Computed values

1. Sr3Y2Sb4 (No. 11): DFT-r2SCAN net magnetization 0.00 μ_B/atom
2. TaAs (tantalum monoarsenide) (No. 109): r2SCAN+rVV10 net magnetization 0.00 μ_B/atom
3. RbNaHfTeO6 (F-43m): r2SCAN+rVV10 net magnetization 0.00 μ_B/atom
4. Ba2Zn2Be2Mn2As2Te5 (No. 119): r2SCAN+rVV10 net magnetization 0.00 μ_B/atom